Simulation summary

ωB97M-V//ωB97X-D3(BJ) gives gaseous IrOF3⁻ (anion of: trifluorooxoiridium) (remark: a ground state's spin is unsure) a spin multiplicity of the ground state of 4.
ωB97M-V//PBE0-D3(BJ) predicts that gaseous NiCl has a ground-state spin multiplicity of 2.
ωB97M-V//ωB97X-D3(BJ) gives gaseous MoCl3(PMe3)2⁻ (anion of: trichlorobis(trimethylphosphine)molybdenum) a spin multiplicity of the ground state of 3.
ωB97M-V//ωB97X-D3(BJ) gives gaseous Cr(CO)3⁻ (anion of: tricarbonylchromium) (remark: a ground state's spin is unsure) a spin multiplicity of the ground state of 6.
ωB97M-V//PBE0-D3(BJ) gives gaseous MoCl5(C2H4) a ground-state spin multiplicity of 2.
ωB97M-V//ωB97X-D3(BJ) predicts that gaseous Hf(NMe2)2(OiPr)⁻ (anion of: bis(dimethylamido)(isopropoxo)hafnium) has a spin multiplicity of the ground state of 1.
ωB97M-V//ωB97X-D3(BJ) predicts that gaseous RuH(PF3)2⁻ (anion of: hydridobis(trifluorophosphine)ruthenium) has a spin multiplicity of the ground state of 1.
ωB97M-V//ωB97X-D3(BJ) predicts that gaseous OiPr⁻ (anion of: isopropoxyl radical) has a spin multiplicity of the ground state of 1.
ωB97M-V//ωB97X-D3(BJ) gives gaseous Nb(CH3O)4(HCHO) a ground-state spin multiplicity of 2.
ωB97M-V//ωB97X-D3(BJ) gives gaseous GaMe(NHtBu)⁻ (anion of: (tert-butylamido)(methyl)gallium) a spin multiplicity of the ground state of 1.
ωB97M-V//ωB97X-D3(BJ) gives gaseous GeEtCl (name: chloro(ethyl)germanium) a spin multiplicity of the ground state of 1.
ωB97M-V//ωB97X-D3(BJ) gives gaseous Mo(CO)(PF3)⁻ (anion of: carbonyl(trifluorophosphine)molybdenum) a spin multiplicity of the ground state of 2.